First-principles data

| Crystal | Symmetry | Theory | Density of states N(E) averaged over approximately EF ± 0.4 eV [states/eV per atom] | Energy of mixing ΔE_mix (reference states: Pd2CuSn and Ni2CuSn, both in space group Pmmm) [meV/atom] |
|---|---|---|---|---|
| orthorhombic Sn2Cu2Pd3Ni | Pmmm | r²SCAN | 0.470 | 12.94 |